Compound; Space group; Method; Formation enthalpy [eV atom⁻¹]
HfTiN; Pm; PET-OMat-S (machine-learned potential); -1.31